First-principles data

crystal & system & theory & remark & result \\
\hline
β-Si3N4(10-10) (NH2: 4.5 nm⁻², NH: 4.5 nm⁻²) & etch step (*N)3SiF + HF(g) → (*N)2SiF2 + *NH (HF breaking the Si-N back bond, with a neighbouring group of the surface as the proton's relay), in-plane cell area of 1.32 nm² & r2SCAN+rVV10 & - & length of the new Si-F bond in the product 1.61 Å; length of the new N-H bond in the product (shorter of two) 1.02 Å; length of the new N-H bond in the product (longer of two) 1.02 Å \\
Si(110), with one H on each top Si atom & etch step (*Si)(*SiH)2Si• + CH3F(g) → (*Si)(*SiH)2SiF + CH3(g) (the dangling bond taking F from CH3F), 1.25 nm² cell & r2SCAN+rVV10 & - & length of the new Si-F bond in the product 1.62 Å \\
amorphous SiO2 with 4.1 F per nm² & etch step (*O)3SiF + ClF3(g) → (*O)2SiF2 + *OClF2 (ClF3 breaking the Si-O back bond), at the Si that starts bonded to F at 1.56, O at 1.61, O at 1.62 and O at 1.64 Å, whose 1.64 Å bond breaks, 1.45 nm² cell & r2SCAN+rVV10 & one patch of a glass that a learned potential made; one site of one small amorphous model; the surface is metastable, as it has a lower form & length of the new Si-F bond in the product 1.57 Å; length of the new O-Cl bond in the product 1.74 Å \\